Calculated properties

Formula & Case & Method & Remark & Thermodynamically stable charge state with E$_F$ at the 4H-SiC valence band maximum [e] & Stable charge state for E$_F$ at the 4H-SiC conduction band minimum [e] \\
\hline
H interstitial near the nitrided SiO$_2$/4H-SiC interface on the polar faces & 1.0 Å into the amorphous SiO2 from interface 2, the C face, (000-1), of 4H-SiC against nitrided SiO2, bonded to 1 O at charge +1, bonded to 1 O at charge -1 & DFT-HSE06 & one site in one model; shallow levels aren't counted; the H stays a proton, with its electrons on the stack's own atoms & 1 & -1 \\